Crystal; Symmetry; System; Theory; Remark; Result
Sc2MnAuC; P4/mmm; at 6 GPa; HSE06 hybrid DFT; not the ground state; net moment 0.66 μB per atom
Zr3TaC2N2; R-3m, rhombohedral; -3% biaxial strain in the (0001) plane; r2SCAN+D3(BJ)-ATM; -; "density of states within about 0.2 eV of the Fermi level 0.284 states/eV per atom; energy relative to the unstrained cell 38.11 meV/atom; mean in-plane stress, positive in tension -17.61 GPa"
BaAlGaSe4; Ama2; -; r2SCAN meta-GGA; -; mean electron mass 0.46 electron masses
Sn4CGe3; P-4m2, tetragonal; -; PET-OMat-S (machine-learned potential); -; energy of formation 0.35 eV per atom
LaNiCuGa; R3m, rhombohedral; -; HSE06 hybrid DFT; -; "density of states within about 0.2 eV of the Fermi level 0.595 states/eV per atom; mean Fermi velocity 4.554 10⁵ m/s"
BaLa3Pd; Pm-3m, cubic; -; SCAN+rVV10; -; energy of formation -0.18 eV per atom
HfRu2B2; I4/mmm, tetragonal; at 12 GPa; HISS+SOC; -; lowest optical phonon at the zone centre (negative if imaginary) 104.2 cm⁻¹
HfPtPdZn; I-4m2, tetragonal; -; r2SCAN meta-GGA; -; "density of states within about 0.2 eV of the Fermi level 0.283 states/eV per atom; mean Fermi velocity 3.059 10⁵ m/s"
BaMg6Al2; P4/mmm, tetragonal; -; PET-OMat-S (machine-learned potential); -; "elastic constant C44 33.90 GPa; Poisson's ratio (Hill average) 0.254; longitudinal speed of sound in a polycrystal 5.062 km/s; transverse speed of sound in a polycrystal 2.907 km/s; elastic Debye temperature 327.9 K"
ScIn2AlN4; Cmmm; -; HSE06 hybrid DFT; -; "lattice constant a 6.332 Å; lattice constant b 8.931 Å; lattice constant c 3.182 Å; density 6.600 g/cm³; mean distance to the nearest neighbour 2.183 Å; shortest distance from N to its first shell of neighbours 2.100 Å"
TaZnRhAl; F-43m; -; DFT (PBEsol); without LO-TO splitting; top optical phonon 264 cm⁻¹
orthorhombic LaTaO4; -; +2% uniaxial strain along [010]; CAM-B3LYP; -; calculated band gap 8.13 eV